Calculated properties

Crystal, Space group, System, Method, Remark, Result
TiNb4Te2Se6, P63/mmc, "double counting: fixed, kelvin: 600", PBEsol+DMFT at 600 K with a fixed double counting, -, "spectral weight on magnetic ions normalised to the total at the poorer edge of the DMFT energy gap, assigned 0 if there is no gap or a broad band sets it 0.00 %"
Sc4Si, Fm-3m, -, DFT (r2SCAN), -, theoretical bandgap energy 0.00 eV
cobalt metaborate (CoB2O4), C2/c, -, r²SCAN+U, -, G 104 GPa; Young modulus 265 GPa
Yb2MoN4, Fddd, -, DFT (r2SCAN), the magnetic order is undecided, maximum local magnetic moment 0.82 Bohr magnetons; μ_0M_s 0.00 T